Calculated properties

| Formula | Functional | Remark | Valence band offset of NdOCl with respect to MgGeP2 [eV] | Conduction band offset of NdOCl with respect to MgGeP2 [eV] |
|---|---|---|---|---|
| P4/nmm NdOCl(001) on I-42d MgGeP2(001) | r2SCAN+rVV10 with HSE06 band edges | 4f levels left out | -2.69 | 1.16 |